Simulation summary

| formula | space group | system | method | quadrupole coupling eQVzz/h of ¹¹B [MHz] | net spin on the atom (in its Voronoi cell) [electrons] |
|---|---|---|---|---|---|
| h-BN | P63/mmc | Be on B's site, at the measured lattice, charge 0, spin 1/2, about C2v symmetry, nucleus: B with 3 N at 1.44 to 1.45 Å, 1.44 Å from the atom with the most spin, mean of 2 alike | r²SCAN on HSE06 geometries | 3.78 | -0.008 |